formula  space group  system  functional  remark  result  measured
BaLa2O4  #63  +0.75% uniaxial strain along [100]  DFT-PBEsol  doubtful  directionally averaged hole effective mass (harmonic mean) 1.723 m_e  -
Sr3Ga3Ge2TaO14  #150  +2% biaxial strain in the (0001) plane  DFT-HSE06  doubtful  directionally averaged hole effective mass (harmonic mean) 2.990 m_e  -
4H-ZnS  -  +3.6% shear strain between [0001] and [1-100]  DFT-PBEsol  -  directionally averaged hole effective mass (harmonic mean) 0.423 m_e; strain energy 2.271 meV/atom; tangential stress 1.052 GPa  unstrained ZnS (phase not stated): hole mass = 0.58 m_e (300 K, zincblende and wurtzite not distinguished)
C20H14S2  #14  at 2 GPa  rVV10  -  directionally averaged hole effective mass (harmonic mean) 1.686 m_e  -
CdGeTeO6  #163  -  DFT-PBEsol  doubtful  directionally averaged hole effective mass (harmonic mean) 4.834 m_e  -
NaMnAsO4  I-4  -  MVS  doubtful  directionally averaged hole effective mass (harmonic mean) 5.189 m_e  -
HgCd2SSe2  Cm  -  DFT-r2SCAN  -  directionally averaged hole effective mass (harmonic mean) 0.174 m_e; GH 15.21 GPa; VRH-averaged elastic modulus E 41.70 GPa; VRH Poisson's ratio 0.371; aggregate compressional wave velocity VP 3.481 km/s  -
BiCuO2  #166  -  DFT-PBEsol  -  directionally averaged hole effective mass (harmonic mean) 1.266 m_e; GH 19.10 GPa; VRH-averaged elastic modulus E 54.08 GPa; elastic modulus C11 134.9 GPa; elastic modulus C12 70.95 GPa  -
langasite-type La3Ga5SnO14  -  -1% biaxial strain in the (0001) plane  DFT-PBEsol  doubtful  directionally averaged hole effective mass (harmonic mean) 3.216 m_e  -
C4S6  #14  at 6 GPa  r2SCAN+D3(BJ)  -  directionally averaged hole effective mass (harmonic mean) 0.791 m_e  -
Pb3CdS2Se2  #160  -0.75% biaxial strain in the (11-20) plane  vdW-DF-cx  -  directionally averaged hole effective mass (harmonic mean) 0.250 m_e; strain energy 0.847 meV/atom; mean in-plane stress σ∥ (positive = tensile) -0.702 GPa  -
Bi6TeO12  #148  -  DFT (LDA)  -  directionally averaged hole effective mass (harmonic mean) 1.320 m_e  -
HgO  P3221  -  rev-vdW-DF2  -  directionally averaged hole effective mass (harmonic mean) 1.655 m_e  -
Lu4Te3S4  C2/m  -  DFT-r2SCAN  doubtful  directionally averaged hole effective mass (harmonic mean) 0.535 m_e  -
skippenite (Bi2Se2Te)  #166  -  r2SCAN+D3(BJ)  -  directionally averaged hole effective mass (harmonic mean) 0.304 m_e  -
ScAuLiAl  #216  -  BLYP  -  directionally averaged hole effective mass (harmonic mean) 0.441 m_e  -